Calculated properties

* Sr2CdNpO6 (space group P2_1/c): r²SCAN electron density of states mass 7.3 m_e, effective density of conduction states at 300 K 4.9e+20 per cm³, distance to the next conduction band of its spin 0.01 eV, hole density of states mass 37 m_e, effective density of valence states at 300 K 5.7e+21 per cm³, distance to the next valence band of its spin 0.39 eV
* Ra2ReF8 (space group C2/m): r²SCAN electron density of states mass 22 m_e, effective density of conduction states at 300 K 2.5e+21 per cm³, distance to the next conduction band of its spin 0.12 eV, distance to the conduction bottom of the other spin 1.26 eV, hole density of states mass 21 m_e, effective density of valence states at 300 K 2.3e+21 per cm³
* NaLi2RuH5 (space group Immm): r²SCAN electron density of states mass 3.4 m_e, effective density of conduction states at 300 K 1.6e+20 per cm³, distance to the next conduction band 2.63 eV, hole mass 3.3 m_e, hole density of states mass 15 m_e, effective density of valence states at 300 K 1.4e+21 per cm³
* FrHS3 (space group P2_1): r2SCAN+rVV10 electron density of states mass 1.2 m_e, effective density of conduction states at 300 K 3.1e+19 per cm³, distance to the next conduction band 0.67 eV, hole mass 3.3 m_e, hole density of states mass 5.1 m_e, effective density of valence states at 300 K 2.9e+20 per cm³
* PdGaF5 (space group Immm): r²SCAN electron density of states mass 14 m_e, effective density of conduction states at 300 K 1.3e+21 per cm³, distance to the next conduction band of its spin 0.41 eV, hole mass 2.3 m_e, hole density of states mass 2.4 m_e, effective density of valence states at 300 K 9e+19 per cm³
* Ac3Al5SnO14 (space group P321): r²SCAN electron density of states mass 0.41 m_e, effective density of conduction states at 300 K 6.5e+18 per cm³, distance to the next conduction band 1.30 eV, hole mass 5.0 m_e, hole density of states mass 8.3 m_e, effective density of valence states at 300 K 6e+20 per cm³
* CuAlTeSe (space group I2_12_12_1): r²SCAN electron density of states mass 0.18 m_e, effective density of conduction states at 300 K 2e+18 per cm³, distance to the next conduction band 1.15 eV, hole mass 0.80 m_e, hole density of states mass 1.4 m_e, effective density of valence states at 300 K 4.3e+19 per cm³
* Rb4Zr3Te16 (space group C2/c): r2SCAN+rVV10 electron density of states mass 1.9 m_e, effective density of conduction states at 300 K 6.8e+19 per cm³, distance to the next conduction band 0.01 eV, hole mass 1.6 m_e, hole density of states mass 3.3 m_e, effective density of valence states at 300 K 1.5e+20 per cm³
* Cs3Sn2Cl7 (space group I4/mmm): r2SCAN+rVV10 electron density of states mass 0.88 m_e, effective density of conduction states at 300 K 2.1e+19 per cm³, distance to the next conduction band 0.00 eV, hole mass 0.21 m_e, hole density of states mass 0.55 m_e, effective density of valence states at 300 K 1e+19 per cm³
* CsICl2 (space group R-3m): r2SCAN+rVV10 electron density of states mass 1.8 m_e, effective density of conduction states at 300 K 6.1e+19 per cm³, distance to the next conduction band 2.18 eV, hole mass 3.3 m_e, hole density of states mass 5.7 m_e, effective density of valence states at 300 K 3.4e+20 per cm³
* YInSe2 (space group R3m): r2SCAN+rVV10 electron density of states mass 1.3 m_e, effective density of conduction states at 300 K 3.6e+19 per cm³, distance to the next conduction band 0.66 eV, hole mass 0.26 m_e, hole density of states mass 0.29 m_e, effective density of valence states at 300 K 3.8e+18 per cm³
* TlNpO4 (space group C2/c): r²SCAN electron density of states mass 39 m_e, effective density of conduction states at 300 K 6.1e+21 per cm³, distance to the next conduction band 0.00 eV, hole mass 2.9 m_e, hole density of states mass 4.7 m_e, effective density of valence states at 300 K 2.5e+20 per cm³
* Cs2KCuCl6 (space group Fm-3m): r2SCAN+rVV10 electron density of states mass 8.4 m_e, effective density of conduction states at 300 K 6.1e+20 per cm³, distance to the next conduction band of its spin 0.00 eV, hole mass 4.3 m_e, hole density of states mass 12 m_e, effective density of valence states at 300 K 9.9e+20 per cm³
* CrTi3V2(PO4)6 (space group R3): r2SCAN+U electron density of states mass 16 m_e, effective density of conduction states at 300 K 1.5e+21 per cm³, distance to the next conduction band of its spin 0.12 eV, distance to the conduction bottom of the other spin 0.09 eV, hole density of states mass 14 m_e, effective density of valence states at 300 K 1.3e+21 per cm³
* Ba3LaInO6 (space group R-3c): r²SCAN electron density of states mass 0.80 m_e, effective density of conduction states at 300 K 1.8e+19 per cm³, distance to the next conduction band 0.00 eV, hole mass 3.1 m_e, hole density of states mass 4.0 m_e, effective density of valence states at 300 K 2e+20 per cm³
* C15H14Cl2CuN6O2 (space group P-1): r2SCAN+rVV10 electron density of states mass 12 m_e, effective density of conduction states at 300 K 9.9e+20 per cm³, distance to the next conduction band of its spin 0.17 eV, distance to the conduction bottom of the other spin 1.53 eV, hole density of states mass 15 m_e, effective density of valence states at 300 K 1.4e+21 per cm³